DFT results

[r2SCAN meta-GGA] Hf2PtNiGe2 (Cm): atomic volume = 18 A^3/atom
[r2SCAN meta-GGA] RaCoN3 (C2/m): atomic volume = 20 A^3/atom
[rev-vdW-DF2] Se8Te3O (C2): atomic volume = 27 A^3/atom
[r2SCAN+rVV10] Ti2VSi2Ge (Cmmm): atomic volume = 14 A^3/atom
[r2SCAN meta-GGA] ordered Sc2Al0.5In0.5Si2 (P4/m): atomic volume = 18 A^3/atom
[SevenNet-l3i5 (machine-learned potential)] Hf2TaNbGe2 (Immm): atomic volume = 18 A^3/atom
[DFT (PBEsol)] KCN5O2 (Cc): atomic volume = 14 A^3/atom
[DFT (PBEsol)] PrFeSi (P4/nmm): atomic volume = 17 A^3/atom